Computed values

crystal  space group  functional  crystallographic density D_x [g/cc]  E_compound − E_competing phases [meV atom⁻¹]  atomization energy per atom [eV per atom]  N(E_F) [per eV per atom]
AuAg2Ge  #25  r2SCAN  11.48  168  3.14  0.28